rhombohedral TlVC2 [R3m] by PET-MAD-S 1.6 (machine-learned potential) -> frequency of the lowest Γ-point optical mode (negative values denote imaginary frequencies) 93.83 cm-1
tetragonal Ti4Cu5Ni [P4/mmm] by EAM (force field) -> frequency of the lowest Γ-point optical mode (negative values denote imaginary frequencies) 76.12 cm-1
trigonal ordered AlP0.5As0.5 [P3m1], -4.5% biaxial (11-20) strain at constant perpendicular cell length by DFT (PBEsol) -> frequency of the lowest Γ-point optical mode (negative values denote imaginary frequencies) 39.76 cm-1, average high-frequency dielectric constant 8.914, directionally averaged long-wavelength refractive index 2.986
tetragonal Mg2PdAg [P4/mmm], (110) in-plane biaxial strain of +3.6% by PET-OMat-S (machine-learned potential) -> frequency of the lowest Γ-point optical mode (negative values denote imaginary frequencies) 73.58 cm-1